Calculated properties

* wurtzite Al0.67Sc0.33N(0001) capacitor with short-circuited Mo(110) electrodes, 8 cation planes thick, ordered alloy with zigzag chains of the rarer cation, bcc Mo strained to fit the film, abrupt single-domain model, with 2/3 N added for each outermost cation at its top interface, polarized away from the top interface, at the interface that the polarization points away from: r²SCAN+rVV10 (remark: not checked against measurements; an electrode reconstructed) interfacial separation (outermost film cations to first electrode plane) 2.93 angstrom, buckling Δz of the first electrode plane 1.31 angstrom, total Bader charge in the interface-side half of the electrode slab 11.88 e/nm², mean N Bader charge (outermost N sites of the film) -1.72 e, largest outward offset of the film's N from its terminal cation layer 3.78 angstrom